Simulation summary

1. PbSnTe2 (P4/mmm, #123): PBEsol unit-cell parameter a 4.506 Å, lattice parameter c 6.370 Å, calculated density 7.461 g/cm3, ⟨dNN⟩ 3.185 Å, average distance from Te to its 6 nearest neighbors 3.186 Å
2. CdHgSeTe (R3m, #160): PBEsol unit-cell parameter a 4.458 Å, lattice parameter c 21.80 Å, calculated density 6.898 g/cm3, ⟨dNN⟩ 2.696 Å, closest atom–atom distance 2.662 Å
3. NbMoAs2 (P-6m2, #187): PBEsol unit-cell parameter a 3.167 Å, lattice parameter c 7.520 Å, calculated density 8.612 g/cm3, ⟨dNN⟩ 2.594 Å, closest atom–atom distance 2.565 Å
4. ordered ZnS0.5Se0.5 (P63mc, #186): PBE unit-cell parameter a 3.951 Å, lattice parameter c 12.94 Å, calculated density 4.591 g/cm3, ⟨dNN⟩ 2.392 Å, closest atom–atom distance 2.361 Å